Calculated properties

formula	space group	case	method	remark	result
gaseous GaO(OH)	-	name: hydroxooxogallium	G0W0@ωB97X-D3(BJ)//ωB97X-D3(BJ)	not checked against measurements	binding energy of occupied level 2 (counted from the highest, with levels of like energy grouped) 12.1 eV; binding energy of occupied level 3 (counted from the highest, with levels of like energy grouped) 13.5 eV; binding energy of occupied level 4 (counted from the highest, with levels of like energy grouped) 14.6 eV; binding energy of occupied level 5 (counted from the highest, with levels of like energy grouped) 18.3 eV; binding energy of occupied level 6 (counted from the highest, with levels of like energy grouped) 25.6 eV; binding energy of occupied level 7 (counted from the highest, with levels of like energy grouped) 28.0 eV
clean Rh(111) surface	-	surface Rh atom (bonded to 9 Rh, and to N and Al of the adsorbate; 0.2 Å above the adsorbate-free surface's top heavy atom; one of 3 alike) beside intact adsorbed Al(NMe2)3, at a coverage of 1.01/nm²	r2SCAN+rVV10	-	shortest bond length Rh-Rh 2.63 Å; longest bond length Rh-Rh 2.85 Å; bond length Rh-N (to the adsorbate) 2.23 Å; bond length Rh-Al (to the adsorbate) 2.50 Å
CdF₂(111)	-	reaction Cd* + 2 F* + CO(g) → Cd vacancy + CdF2(CO)(g) at a top Cd atom (originally bonded to 7 F), periodic surface cell, 1.50 nm² in area	ωB97M-V//r2SCAN+rVV10	not checked against measurements	overall reaction energy per atom removed 4.52 eV
monoclinic β polymorph of Ga₂O₃ (C2/m) with Ga-site Pb doping (site fraction 4.17%, dopant density 1.6×10²¹/cm³)	-	neutral dopant in a periodic supercell, site coordinated by 6 O, undoped r2SCAN lattice parameters, C_s site symmetry, without SOC	TASK on r2SCAN geometries	not checked against measurements; another form is close in energy, and other methods may prefer it	shift on doping of the lowest level into which the valence band edge splits (minority spin) -0.045 eV; spectral weight of the lowest level into which the valence band edge splits (minority spin) 15 %; shift on doping of the second-lowest level into which the valence band edge splits (minority spin) 0.033 eV; spectral weight of the second-lowest level into which the valence band edge splits (minority spin) 72 %
β-trisilicon tetranitride	P6₃/m, No. 176	complex formed by a N vacancy and an interstitial H atom, N site, CN = 3 (Si), d_avg = 1.74 Å, M = 1 μB (q = -1), 0 μB (q = -2), metastable at q = -2	HISS	one charge is never the lowest (negative U); such barriers missed their lab check, and real ones can be far lower	classical capture barrier from the configuration-coordinate curves (electron capture at charge -1) 0.15 eV; Marcus capture barrier (electron capture at charge -1) 0.14 eV; Marcus capture barrier (hole capture at charge -2) 2.46 eV
In-Ga-O in the amorphous phase (In:Ga at. ratio 3:1)	-	O atom (bonded to 3 In; 3.73 Å from the defect) at interstitial H (charge -1; as H on metal; nearest metals In at 1.8 Å, In at 1.9 Å, Ga at 2.8 Å, In at 3.1 Å and In at 3.4 Å)	r2SCAN	not checked against measurements; a learned potential made the glass; usually not the lowest form at this charge; without the cell's charged background, about 0.2 eV higher per unit of positive charge; with the core hole its sign may differ	initial-state O 1s binding-energy shift (relative to its element's mean in the defect-free film) -0.29 eV; initial-state O 1s binding-energy shift (relative to the same atom without the defect) -0.05 eV
gas-phase formation of Hf(SiCl₃)I₃ and SiCl₃I from HfI₄ and Si₂Cl₆ by silylation	-	-	transition-state theory with Eckart tunneling on ωB97M-V//ωB97X-D3(BJ)	not checked against measurements	log10 of the reaction probability per collision (100 °C, high-pressure limit) -32.1; log10 of the reaction probability per collision (200 °C, high-pressure limit) -26.6; log10 of the reaction probability per collision (300 °C, high-pressure limit) -23.0; log10 of the reaction probability per collision (400 °C, high-pressure limit) -20.5
gaseous PH(NEt2)2	-	name: bis(diethylamino)phosphine	G0W0@ωB97X-D3(BJ)//ωB97X-D3(BJ)	-	binding energy of occupied level 1 (counted from the highest, with levels of like energy grouped) 8.1 eV; binding energy of occupied level 2 (counted from the highest, with levels of like energy grouped) 8.6 eV; binding energy of occupied level 3 (counted from the highest, with levels of like energy grouped) 9.3 eV; binding energy of occupied level 4 (counted from the highest, with levels of like energy grouped) 11.8 eV; binding energy of occupied level 5 (counted from the highest, with levels of like energy grouped) 12.2 eV; binding energy of occupied level 6 (counted from the highest, with levels of like energy grouped) 12.4 eV
inward hopping of O atoms at the TiSi(210) surface with Si/Ti termination	-	axes b < c < a, the most weakly bound atom of an adsorbed layer of 10.3 O atoms/nm² (10 per cell), with the others left on the surface, from its most stable site up to 2.15 Å deep to that 2.15 to 4.3 Å deep	rev-vdW-DF2 + harmonic transition-state theory	not checked against measurements	log10 of the rate constant in s⁻¹ (200 °C) -16.8; log10 of the rate constant in s⁻¹ (300 °C) -11.6; log10 of the rate constant in s⁻¹ (400 °C) -8.0
a free-standing (100) film of 6 cation layers cut from cubic (fluorite, Fm-3m) CeO2	-	with 1 × (O replaced by 2 Cl) on each face per 29 Å² cell	r2SCAN+rVV10	the same calculation in HSE06 missed its lab check; the k-mesh can miss a band edge	ionisation energy (from the bulk band edge, mean of both faces) 9.03 eV
clean (111)B surface of InAs with 2×2 reconstruction	-	reaction Si2H6(g) → SiH3* + SiH3* (dissociative adsorption) at two atoms of one trimer (bare As and bare As), slab model with a 1.92 nm² lateral cell	r2SCAN+rVV10	not checked against measurements	adsorption energy before reaction (negative if bound) -0.40 eV; reaction energy (from the separated reactants to the product) -0.56 eV
the reaction Hf(NH3)I4* → HfI4* + NH3* on Hf/N-terminated HfN(100)	-	-	harmonic transition-state theory on optB88-vdW//rev-vdW-DF2	the same calculation in rev-vdW-DF2 missed its lab check on barriers; only an estimate, as no saddle converged	log10 of the forward rate constant in s⁻¹ (200 °C) 5.0; log10 of the forward rate constant in s⁻¹ (300 °C) 6.7; log10 of the forward rate constant in s⁻¹ (400 °C) 7.9; log10 of the backward rate constant in s⁻¹ (300 °C, per site at unit coverages) 5.7